DFT results

Compound	Symmetry	Method	Energy of formation [eV per atom]
NiZrB₂	Cmcm	DFT-r2SCAN	-0.79